Computed values

CaCu5-type GdFe₅ in P6/mmm by r²SCAN -> second-order elastic constant C11 179 GPa, second-order elastic constant C12 68.7 GPa, second-order elastic constant C13 84.5 GPa, second-order elastic constant C33 229 GPa, second-order elastic constant C44 72.8 GPa
Y3Pd2Sn3 in Cmcm by r²SCAN -> ε_2 at 3 eV excluding the intraband (Drude) term 11, ε_2 at 5 eV excluding the intraband (Drude) term 8.4